Computed values

tungsten (#223), S at a vacancy trap site, energetically most favorable W site, S adjacent to 8 W / DFT (r2SCAN) / shortest S-W distance: 2.45 Å / distance of S from the nearest ideal W site: 0.70 Å